r2SCAN+SOC predicts that a neutral palladium vacancy (V_Pd) in Ti4PdS8 in No. 216 (calculated in a cell of 52 atoms) has a theoretical energy gap between occupied and unoccupied states of 0.000 eV.